Calculations on monoclinic CaGa$_2$O$_4$ (No. 14) with DFT (r2SCAN) yield a bulk modulus of 84 GPa.
With DFT (r2SCAN), we obtain for V8W3Al (R3m) a bulk modulus of 217 GPa.
Calculations on hexagonal ScMn$_6$Sn$_2$Ge$_4$ (No. 191) with DFT (r2SCAN) yield a bulk modulus of 107 GPa.
Calculations on orthorhombic RbVO$_3$ (No. 57) with DFT (r2SCAN) yield a bulk modulus of 29 GPa. In the lab, it shows a bulk modulus of 42.9 GPa (single crystal, isothermal, linear P-V fit, single-crystal XRD).
Calculations on monoclinic ordered ScPdGa$_{1.5}$Al$_{0.5}$ (No. 8) with DFT (r2SCAN) yield a bulk modulus of 117 GPa.
With DFT (r2SCAN), we obtain for Nb3V (Fm-3m) a bulk modulus of 157 GPa.
Calculations on tetragonal CuMgZn$_2$Se$_4$ (No. 121) with DFT (r2SCAN) yield a bulk modulus of 61 GPa.
With DFT (r2SCAN), we obtain for triclinic Pr$_2$Mn$_3$Sb$_4$S$_{12}$ (No. 2) a bulk modulus of 41 GPa.
Calculations on tetragonal ScMgRh$_4$Ga$_2$ (No. 123) with DFT (r2SCAN) yield a bulk modulus of 178 GPa.
With DFT (r2SCAN), we obtain for orthorhombic LuRhO$_3$ (No. 62) a bulk modulus of 211 GPa.
Calculations on La2Zn5Al3 (P-4m2) with DFT (r2SCAN) yield a bulk modulus of 76 GPa.
With DFT (r2SCAN), we obtain for Remeika phase La$_3$Rh$_4$Sn$_{13}$ a bulk modulus of 90 GPa.